| Formula | Space group | Case | Method | Conduction band minimum below the vacuum level [eV] |
|---|---|---|---|---|
| LuSbI6 | C2 | sheet, 1 layer | rVV10 | 3.71 |
| LaVO4 (lanthanum orthovanadate) | I41/a | (001) face, slab thickness = 14.8 Å | PBEsol | 3.88 |